Computed values

monoclinic Mo3PN4 (Cm) by r2SCAN+rVV10 => magnetic moment 0.00 μB/atom
Li2Ba4MgIrO6F6 (I4/mmm) by r2SCAN+rVV10 => bulk modulus 103 GPa
cubic LiPt2H6 (Fm-3m) by r2SCAN meta-GGA => density 8.18 g/cm³, energy above competing phases -3 meV/atom, cohesive energy 3.21 eV/atom, states at Fermi level 0.11 per eV per atom
hexagonal WAlCN(0001) (P6_3mc) by r2SCAN meta-GGA (remark: may be polar) => surface energy 2.94 J/m2
B2S3 (Cc) by HSE06 hybrid DFT => theoretical least direct gap 3.70 eV
LaCo2As3 (C2/c) by r2SCAN+rVV10 => density 7.69 g/cm³, energy above competing phases 90 meV/atom, cohesive energy 4.57 eV/atom, states at Fermi level 0.51 per eV per atom
monoclinic Nb8Mn12Be3Al(101) (P2/m) by r2SCAN meta-GGA => surface energy 2.56 J/m2
cubic RhPdZn2 (Fm-3m) by r2SCAN meta-GGA => volume 13.5 Å³/atom
YBe[BO3(OH)](OH) (P21/c) by r2SCAN+rVV10 => volume 8.2 Å³/atom
tetragonal LiScO2 (I4_1/amd) by HSE06 hybrid DFT => volume 10.1 Å³/atom
triclinic CuIn2WO4 (P-1) by r2SCAN meta-GGA => density 8.19 g/cm³, energy above competing phases 69 meV/atom, cohesive energy 5.01 eV/atom, states at Fermi level 0.08 per eV per atom
SnV3O8 (P1) by r2SCAN+U => magnetic moment 0.25 μB/atom
hexagonal MgMo2N4 (P6_3/mmc) by r2SCAN meta-GGA => density 6.75 g/cm³, cohesive energy 5.37 eV/atom
α-As2Te3 by rev-vdW-DF2 => magnetic moment 0.00 μB/atom
Nb2V5 (P6/mmm) by r2SCAN meta-GGA => volume 15.0 Å³/atom
orthorhombic CrRu2 (Cmcm) by r2SCAN meta-GGA => formation energy 0.12 eV/atom